According to GGA-PBEsol, Ba₂AgAuAs₂ (space group No. 187) has a C33 of 71.99 GPa, a C44 of 29.58 GPa, a Voigt-Reuss-Hill Poisson ratio ν_VRH of 0.251, a longitudinal sound speed in the polycrystalline material of 3.651 km/s, a transverse wave speed cT in a polycrystalline solid of 2.106 km/s and a Debye temperature from elastic wave velocities of 233.2 K.
At the r2SCAN+D3(BJ) level, a free-standing 2D crystal of Hf₃S₄SeTe (space group No. 8) (1 layer) shows an E_vac − E_VBM of 5.34 eV.